First-principles data

[optB88-vdW//r2SCAN+rVV10] clean Ru(0001) surface, reaction Ru(EtCp)2 → C14H17Ru* + H* (by C-H scission; Ru(EtCp)2 = bis(ethylcyclopentadienyl)ruthenium) at a full inhibitor layer of 1,2-ethanedithiol (bound by ethanedithiol → C2H5S2* + ½ H2; 3.2 per nm²), 1.57 nm² periodic slab model (remark: not checked against measurements; other bonds change too; the inhibitors move aside, over an unknown barrier): reaction energy (from the separated reactants to the adsorbed products) = -0.03 eV
[rev-vdW-DF2] the reaction CH2CHC* → CHCHC* + H* on Mo(110) (remark: not checked against measurements): reaction energy (each species adsorbed separately) = -0.47 eV